- Zr2Co2Sn (P4/mbm), (100) surface, 3.5 Å film: DFT (LDA) density of states within about 0.2 eV of the Fermi level 1.008 states/eV per atom
- monoclinic Nb₄Ru₅Co(100) slab (C2/m, no. 12), 13.3 Å thick film: DFT-HSE06 density of states within about 0.2 eV of the Fermi level 0.488 states/eV per atom
- D022 TaAl₃, substitutional antimony impurity at the aluminum site (site 1 of 2), sublattice concentration 1/27: HSEsol density of states within about 0.4 eV of the Fermi level 0.193 states/eV per atom
- tetragonal Zr₂TaGe₂(100) slab (P4/mbm, no. 127), 6.9 Å thick film: DFT-PBEsol calculated band gap 0.00 eV
- cubic TiPdGe (F-43m, no. 216), neutral palladium vacancy defect, 48-atom supercell: DFT-r2SCAN calculated widest gap near the Fermi level 0.337 eV, calculated gap between filled and empty levels 0.337 eV
- trigonal Ir₂Cu₃Al₃(11-20) slab (P3m1, no. 156), 6.2 Å thick film: DFT-HSE06 work function 4.59 eV
- Sn5Ge5Si6 (P1), In substituting for Sn (site 1 of 5), 1 in 10: DFT (LDA) calculated gap between filled and empty levels 0.000 eV
- Sc2Ni6Si, (0001) film, about 11 Å thick (on the ordered crystal's own axes), with Fe for the outermost Ni: DFT-PBEsol density of states within about 0.2 eV of the Fermi level 0.873 states/eV per atom, spin polarisation near the Fermi level -46.05 %, largest spin moment on one atom 2.117 μB
- Cs2NbSBr5 (I4mm), neutral Cs vacancy, 36-atom cell, from the pure elements: DFT (LDA) (remark: doubtful: it includes the strain energy of another functional's geometry) formation energy 5.28 eV
- tetragonal Ti₂Ga₃(110) slab (P4/m, no. 83), 13.2 Å thick film: r2SCAN+SOC calculated band gap 0.00 eV
- rhombohedral ordered In₀.₈Al₀.₂P₀.₂Sb₀.₈ (R3m, no. 160): r2SCAN+rVV10 density of states within about 0.4 eV of the Fermi level 0.042 states/eV per atom
- monazite-type CaSeO4 (P21/c), N substituting for O (site 4 of 4), 1 in 16: DFT-r2SCAN net spin moment of the cell 1 μB, largest spin moment on one atom 0.623 μB
- La₃GeN, slab cut parallel to the (100) plane, ca. 10 Å thick, in the ordered crystal's own setting, outermost La sites occupied by Gd: DFT-PBEsol density of states within about 0.2 eV of the Fermi level 0.921 states/eV per atom, spin polarisation near the Fermi level -7.19 %, largest spin moment on one atom 6.686 μB
- Nb3VO10 (Pm): PET-OMAD-S+D3(BJ) (machine-learned potential) highest zone-centre vibration of the computed cell 984.2 cm⁻¹
- rhombohedral CsYbS₂ (R-3m, no. 166): PBE0 (remark: 4f levels left out) calculated widest gap near the Fermi level 3.722 eV, calculated gap between filled and empty levels 3.722 eV
- tetragonal Hf₂PdCu₂(101) slab (P4/mbm, no. 127), 12.3 Å thick film: vdW-DF3-opt2 work function 4.05 eV
- corundum-type Ti2O3 (R-3c), Si substituting for O, 1 in 24: MACE-MPA-0 (machine-learned potential) substitution energy 7.88 eV
- hexagonal YbCuSb(11-20) slab (P6₃mc, no. 186), 6.7 Å thick film: DFT-PBEsol surface energy 1.07 J/m2
- Ge3Sn3Si2 (Cm): DFT-HSE06 calculated band gap 0.64 eV
- K6O2Se (P-31m), (11-20) surface, 13.8 Å film: vdW-DF2 ionization potential 2.71 eV
- monoclinic La₈P₄Se₂S (C2/m, no. 12): HSEsol density of states within about 0.4 eV of the Fermi level 0.429 states/eV per atom, energy of mixing from La8P4S3 and La8P4Se3 in the C2/m structure 6.404 meV/atom
- orthorhombic ordered Ge₀.₅Si₀.₅O₂(010) slab (Cmmm, no. 65), 12.3 Å thick film: DFT-HSE06 electron affinity 4.55 eV
- monoclinic Y₂NiSi₂(010) slab (C2/m, no. 12), 8.3 Å thick film: HSE03 density of states within about 0.2 eV of the Fermi level 0.650 states/eV per atom
- rhombohedral Cs₃K₂AgSb₂ (R-3m, no. 166): SevenNet-l3i5 (machine-learned potential) bulk modulus 10 GPa